First-principles data

Task: estimate the transition-state theory on rev-vdW-DF2//r2SCAN+rVV10 result for bis(cyclopentadienyl)ruthenium adsorbed on a full inhibitor layer of bis(dimethylamino)dimethylsilane (bound by SiMe2(NMe2)2 → SiC6H17N2* + ½ H2; 1.9 per nm²) on pristine Ru(0001) (1.57 nm² slab cell, gas phase at 10 Pa) (remark: not checked against measurements; with estimated vibrations).
Answer: log10 of the equilibrium fractional coverage of the molecular (non-dissociated) precursor state at 250 °C, ignoring its reactions -6.8